First-principles data

DFT (PBEsol) gives Rb2SnSb2 (#72) a ΔEf of -0.3 eV/atom. HSE06 hybrid DFT predicts that MgAuSb (#186) (remark: doubtful: it includes the strain energy of another functional's geometry) has a ΔEf of -0.4 eV/atom. PET-OMat-S (machine-learned potential) gives Ag4InGa5 (Cm) a ΔEf of 0.0 eV/atom. rMS-RPBEl predicts that TaS2H (#160) (remark: doubtful: it includes the strain energy of another functional's geometry) has a ΔEf of -0.7 eV/atom. DFT (PBEsol) predicts that Nb2WVO8 (#65) (remark: not the ground state; doubtful) has a ΔEf of -2.4 eV/atom. PET-OMat-S (machine-learned potential) gives Au5Zn (#189) a ΔEf of -0.1 eV/atom. AM05 predicts that TiCoGe (Pnma) (remark: doubtful: it includes the strain energy of another functional's geometry) has a ΔEf of -0.7 eV/atom. HSE06+D3(BJ) gives PdGeSe4 (#10) (remark: doubtful: it includes the strain energy of another functional's geometry) a ΔEf of -0.3 eV/atom. MS2 gives molybdenum monocarbide (MoC) (#216) a ΔEf of 0.6 eV/atom. Experiment gives MoC (phase not stated) a formation enthalpy of -28.5 kJ/mol, or -0.148 eV/atom (298.15 K). r2SCAN meta-GGA predicts that TiGeO4 (Cmmm) has a ΔEf of -2.5 eV/atom. SevenNet-l3i5 (machine-learned potential) predicts that NaGaAsH (#186) has a ΔEf of -0.3 eV/atom. MACE-MPA-0 (machine-learned potential) gives WIr2Co (#63) a ΔEf of -0.3 eV/atom.